formula  case  functional  remark  result
a Si dangling bond (backed by two O and one Si) near the interface of SiO2 on Si(001) (model 2)  0.9 Å into the amorphous SiO2 from interface 1, total charge 0, reaction: Si-H + NH3 → Si-NH2 + H2  r²SCAN+rVV10 + transition-state theory with a kT/h prefactor  one path at one site in one model; not checked against measurements  log10 of the zero-point-corrected forward rate per second (at 125 °C) -0.1; log10 of the zero-point-corrected forward rate per second (at 400 °C) 5.5; log10 of the zero-point-corrected reverse rate per second (at 125 °C) 3.9; log10 of the zero-point-corrected reverse rate per second (at 400 °C) 7.8
Si3≡Si• dangling bond near the HfSiO4/Si(001) interface  0.6 Å into the Si from interface 1, the upper (001) face of Si against HfSiO4, total charge +1, reaction: Si-H + H on an anion → bare Si + H2  r²SCAN + transition-state theory with a kT/h prefactor  one path at one site in one model; the H2 is bound to the site; the reactants have a lower arrangement; the same calculation in HSE06 missed its lab check  log10 of the zero-point-corrected forward rate per second (at 125 °C) 7.7; log10 of the zero-point-corrected forward rate per second (at 400 °C) 10.0
Ge3≡Ge• dangling bond near the GeO2/Ge(001) interface  0.9 Å into the Ge from interface 1, total charge 0, reaction: Ge-F + H2O → Ge-OH + HF  HISS + transition-state theory with a kT/h prefactor  one path at one site in one model; an end point may not be fully relaxed; HSE06 and r2SCAN have different tops; not checked against measurements  log10 of the zero-point-corrected forward rate per second (at 125 °C) 4.2; log10 of the zero-point-corrected forward rate per second (at 400 °C) 8.0; log10 of the zero-point-corrected reverse rate per second (at 125 °C) 5.2; log10 of the zero-point-corrected reverse rate per second (at 400 °C) 8.6
normal Hf-O bond near the interface of (001) monoclinic HfO2 on amorphous SiO2  0.3 Å into the monoclinic HfO2 from interface 1, total charge 0, reaction: Hf-O + H2S → Hf-SH + H-O  r²SCAN+rVV10 + transition-state theory with a kT/h prefactor  one path at one site in one model; not checked against measurements  log10 of the zero-point-corrected forward rate per second (at 125 °C) 5.6; log10 of the zero-point-corrected forward rate per second (at 400 °C) 8.8; log10 of the zero-point-corrected reverse rate per second (at 125 °C) 9.2; log10 of the zero-point-corrected reverse rate per second (at 400 °C) 10.9
N(Si)2(Ga) dangling-bond defect near the interfaces of Si3N4 with the polar faces of Al0.25Ga0.75N  1.5 Å into the amorphous Si3N4 from interface 1, the metal face, (0001), of Al0.25Ga0.75N against Si3N4, total charge 0, reaction: N-H → bare N + H on a nearby anion  HISS + transition-state theory with a kT/h prefactor  one path at one site in one model; not checked against measurements  log10 of the zero-point-corrected forward rate per second (at 125 °C) 8.8; log10 of the zero-point-corrected forward rate per second (at 400 °C) 10.7; log10 of the zero-point-corrected reverse rate per second (at 125 °C) 10.0; log10 of the zero-point-corrected reverse rate per second (at 400 °C) 11.4
intact Si–O bond near the interface between Si4O5N2 and Si(001)  1.4 Å into the amorphous Si4O5N2 from interface 1, total charge 0, reaction: among the atoms of Si-O + H2O, a step that breaks O-H and forms Si-O and O-H  HISS + transition-state theory with a kT/h prefactor  one path at one site in one model; a more direct path may be much lower; an end point may not be fully relaxed; not checked against measurements  log10 of the zero-point-corrected forward rate per second (at 125 °C) -11.1; log10 of the zero-point-corrected forward rate per second (at 400 °C) -1.1; log10 of the zero-point-corrected reverse rate per second (at 125 °C) -0.7; log10 of the zero-point-corrected reverse rate per second (at 400 °C) 5.1
interfacial Si dangling bond (C₃ back-bonds) at nitrided SiO2 on polar 4H-SiC  0.7 Å into the 4H-SiC from interface 1, the Si face, (0001), of 4H-SiC against nitrided SiO2, total charge 0, reaction: Si-H + HCl → Si-Cl + H2  r²SCAN + transition-state theory with a kT/h prefactor  one path at one site in one model; not checked against measurements  log10 of the zero-point-corrected forward rate per second (at 125 °C) 0.2; log10 of the zero-point-corrected forward rate per second (at 400 °C) 5.6
V_O near the Al2SiO5/GaN(0001) interface  3.0 Å into the amorphous Al2SiO5 from interface 1, the Ga face, (0001), of GaN against Al2SiO5, total charge 0, reaction: the O vacancy + H2 → 2 H on its cations  HISS + transition-state theory with a kT/h prefactor  one path at one site in one model; may include a change elsewhere in the stack; not checked against measurements  log10 of the zero-point-corrected forward rate per second (at 125 °C) 2.7; log10 of the zero-point-corrected forward rate per second (at 400 °C) 7.1; log10 of the zero-point-corrected reverse rate per second (at 125 °C) -5.2; log10 of the zero-point-corrected reverse rate per second (at 400 °C) 2.4